First-principles data

* Sc₂Sr₂O₅ (No. 12): DFT-PBEsol lowest optical phonon at the zone centre (negative if imaginary) 100.6 cm⁻¹, mean electronic relative permittivity 4.075, long-wavelength refractive index (mean over directions) 2.019
* SnPtS2Se2 (Imm2): rev-vdW-DF2 volume 24.3 Å³ per atom